Simulation summary

- B2 H4 O4 (P2$_{1}$/c, No. 14): vdW-DF-cx formation energy per atom -1.4 eV atom⁻¹ [measured: B2 H4 O4 (phase not stated): formation enthalpy = -335.6 kcal/mol (single crystal, 298 K, reaction calorimetry)]
- magnesiochromite (MgCr$_{2}$O$_{4}$): SCAN unit-cell edge length a 8.314 Å [measured: a = 8.333 Å (picrochromite, spinel, 299 K, X-ray diffraction)]
- wurtzite ZnO: r2SCAN+rVV10 formation energy per atom -1.7 eV atom⁻¹ [measured: formation enthalpy = -348 kJ/mol (zincite, 298 K)]
- Ca1 O5 Si1 Sn1 (C2/c, No. 15): BEEF-vdW G (polycrystalline average) 46.0 GPa, aggregate Young's modulus 121 GPa, isotropic Poisson's ratio 0.314, C11 154 GPa, C12 64.9 GPa, C13 53.8 GPa